Calculated properties

DFT (PBEsol) run on CaInVF6 (space group P312, No. 149), neutral Li interstitial (Li_i), 27-atom cell, from the pure elements (remark: doubtful) finished: defect formation energy = -1.60 eV
HISS run on (010)-oriented Cd3ZnS3Se surface (space group Cm, No. 8), 10.2 Å film finished: computed band gap = 3.13 eV